Computed values

1. Ba3Gd2P4S16 (Pbcn): r2SCAN0 calculated E_g^dir 4.38 eV